1. Ce2OsN3 (Immm): r2SCAN DOS at EF with SOC 0.66 per eV per atom